Computed values

[r²SCAN] Co3Pt4Ni in I4/mmm, (100) surface, 3.8 Å film: net magnetic moment μ = 1.19 μB/atom
[HSE] Pt-Pd-Ni compound Pt4PdNi5 in P4/mmm, (110) slab, 7.6 Å slab (remark: doubtful: the run may have ended in a false, metastable or unconverged electronic or spin state): net magnetic moment μ = 0.77 μB/atom
[GGA-PBEsol] Ti-Fe-Ir compound Ti3FeIr2 in P4/mmm, (110) slab, 4.1 Å slab: net magnetic moment μ = 0.24 μB/atom
[GGA-PBEsol] (11-20)-oriented Mn6CN2 surface in P-31m, 9.4 Å slab: net magnetic moment μ = 1.37 μB/atom
[r2SCAN+D3(BJ)-ATM] Ti-V-Rh-Ga compound TiVRhGa in F-43m, (110) slab, 4.3 Å slab: net magnetic moment μ = 0.77 μB/atom
[GGA-PBEsol] Co-Ag-Cu compound Co3AgCu2 in P3m1, (11-20) slab, 6.4 Å slab: net magnetic moment μ = 0.87 μB/atom
[HSE06+SOC] (100)-oriented potassium manganese chloride surface in P4/mbm, 3.4 Å slab (remark: not the ground state): net magnetic moment μ = 1.00 μB/atom
[N12] neptunium iron silicide NpFe2Si2 in I4/mmm, (100) slab, 3.9 Å slab: net magnetic moment μ = 0.17 μB/atom
[r2SCAN+rVV10] (001)-oriented pseudobrookite-type iron dititanate surface, 10.0 Å slab: net magnetic moment μ = 0.50 μB/atom
[r²SCAN] yttrium vanadium oxide Y2V2O7 in C2/m, (110) slab, 16.0 Å slab: net magnetic moment μ = 0.18 μB/atom
[r²SCAN] Cr-Pd-Au compound CrPd5Au6 in Immm, (001) slab, 17.9 Å slab (remark: not the ground state): net magnetic moment μ = 0.34 μB/atom
[MS-PBEl] V-Mn-Co compound VMn2Co in Fm-3m, (110) slab, 4.0 Å slab (remark: doubtful): net magnetic moment μ = 1.54 μB/atom
[HSE] calcium cobalt fluoride CaCoF4 in I41/a, (101) slab, 9.4 Å slab: net magnetic moment μ = 0.50 μB/atom
[DFT-LDA] CrIrAl2 in Fm-3m, (110) surface, 4.2 Å film: net magnetic moment μ = 0.98 μB/atom
[HSE] FePt2 in I4/mmm, (001) surface, 11.3 Å film: net magnetic moment μ = 1.35 μB/atom
[HSE] Y-Hf-Co compound YHf4Co5 in P4/mmm, (101) slab, 9.2 Å slab: net magnetic moment μ = 0.43 μB/atom
[r²SCAN] GdCuCd in P-62m, (10-10) surface, 6.4 Å film: net magnetic moment μ = 2.72 μB/atom
[DFT-LDA] CoNi2Cu2Al5 in P4mm, (110) surface, 8.2 Å film: net magnetic moment μ = 0.00 μB/atom
[GGA-PBEsol] lead copper fluoride PbCuF4 in C2/m, (100) slab, 11.7 Å slab: net magnetic moment μ = 0.17 μB/atom
[PBEsol+SOC] (010)-oriented gadolinium tantalate surface in P2/c, 10.9 Å slab: net magnetic moment μ = 1.16 μB/atom
[GGA-PBEsol] potassium tetrafluoronickelate(II) in I4/mmm, (001) slab, 13.0 Å slab (remark: not the ground state): net magnetic moment μ = 0.29 μB/atom
[DFT-LDA] Mn-Ni-Zn compound MnNi2Zn in Fm-3m, (110) slab, 8.0 Å slab: net magnetic moment μ = 1.08 μB/atom
[HSE06+D3(BJ)] niobium vanadium telluride Nb3VTe8 in R-3m, nanosheet, 3 monolayers (remark: not the ground state): net magnetic moment μ = 0.24 μB/atom
[mTASK] manganese platinum fluoride MnPtF6 in R-3, (10-10) slab, 7.6 Å slab (remark: not the ground state): net magnetic moment μ = 0.53 μB/atom
[WC] nickel trifluoride, (11-20)-oriented film, roughly 10 angstroms thick: net magnetic moment μ = 0.29 μB/atom
[r²SCAN] Ta-V-Co compound TaV2Co5 in I4/mmm, (100) slab, 5.4 Å slab (remark: doubtful): net magnetic moment μ = 0.49 μB/atom
[GGA-PBEsol] barium lanthanum iron oxide BaLaFeO4 in I4mm, (100) slab, 7.5 Å slab: net magnetic moment μ = 0.60 μB/atom
[LDA+U] manganese nickel fluoride MnNiF6 in R-3: net magnetic moment μ = 0.62 μB/atom; vs experiment: saturation moment per atom = 0.569 μB (LiSbF6 type, 4.2 K, magnetization vs 1/H)
[GGA-PBEsol] EuOBr in P4/nmm, (101) surface, 10.6 Å film: net magnetic moment μ = 2.00 μB/atom
[r2SCAN+rVV10] Ti-Co-Ga compound Ti2CoGa3 in P63/mmc, (10-10) slab, 13.0 Å slab: net magnetic moment μ = 0.46 μB/atom
[GGA-PBEsol] cesium thallium vanadium fluoride Cs2TlVF6, (110)-oriented film, t ≈ 13 Å, outermost F atoms replaced with H: net magnetic moment μ = 0.20 μB/atom
[DFT-LDA] titanium vanadium oxide TiVO3 in R3c (remark: not the ground state): net magnetic moment μ = 0.34 μB/atom